Simulation summary

r²SCAN+rVV10 gives perovskite SrTiO$_{3}$ with 2 Sr replaced by Na and 2 Ti by Nb in a supercell of 8 formula units (SQS, no configurational averaging, zero stress, space group: P1) (remark: not checked against measurements; functionals give different space groups) a Sr effective coordination number of 10.7, a largest Sr displacement magnitude u$_{max}$ from ideal positions of 0.19 Å, a mean titanium–ligand distance of 1.945 Å, a shortest nearest-neighbour bond length at Ti sites of 1.840 Å, a Ti effective coordination number of 5.7 and a largest Ti displacement magnitude u$_{max}$ from ideal positions of 0.16 Å.

r²SCAN+rVV10 predicts that antipolar orthorhombic (Pbca) ZrO2 with Sr on 6.25% of the cation sites and compensating vacancies on 3.12% of the O sites (clamped to the polar phase's (001) plane at 0% biaxial strain, in its own lowest orientation, one quasi-random Zr30Sr2O62 cell) has an effective coordination number of strontium of 7.1, a mean Sr bond length of 2.523 Å, an effective coordination number of zirconium of 6.6, a mean Zr bond length of 2.143 Å, an effective coordination number of oxygen of 3.3 and a mean O bond length of 2.145 Å.